Task: estimate the hybrid DFT (HSE06) result for the Sr2CN2F2 (11-20) surface (space group P-3m1) (t_film = 4.0 Å).
Answer: surface energy 0.47 J/m2

Q: What does DFT (LDA) give for Ir-site Pd (site 1 of 3) in CuAgIr3Ru5 (space group P3m1) (11.1% Pd doping) (remark: doubtful)?
A: The net spin moment of the cell is 0.822 μB.

Q: What does BLYP give for Mg-site Co in magnesium metagermanate ilmenite (substituted fraction x = 1/8)?
A: The net spin moment of the cell is 3 μB and the largest spin moment on one atom is 2.528 μB.

Q: What does DFT (r2SCAN) give for W15Pd (space group Cmmm) (pair arrangement: intermediate)?
A: The shortest distance between the two Pd atoms is 4.483 Å.

Task: estimate the DFT (r2SCAN) result for Pt-site Ni in Cu6AuPt (space group P4/mmm) (substituted fraction x = 1/4).
Answer: lattice constant a 3.693 Å, lattice constant c 7.385 Å, mean distance from the doped site to its 12 nearest neighbours 2.547 Å and change in volume per atom -1.207 %

Task: estimate the DFT (LDA) result for the trititanium aluminide (100) surface (space group I4/mmm) (t_film = 5.9 Å) (remark: doubtful: it includes the strain energy of another functional's geometry).
Answer: surface energy 2.10 J/m2

Q: What does DFT-PBEsol give for a neutral vacancy on the Au sublattice (site 2 of 3) in AgAu5Pd2 (space group Pbam) (supercell of 32 atoms)?
A: The density of states within about 0.4 eV of the Fermi level is 0.397 states/eV per atom.

Task: estimate the PET-OMAD-S (machine-learned potential) result for WMoNbSSe5 (space group Cm) (remark: doubtful: it includes the strain energy of another functional's geometry).
Answer: energy of mixing from NbMo2SSe5 and NbW2SSe5 in the Cm structure -1.232 meV/atom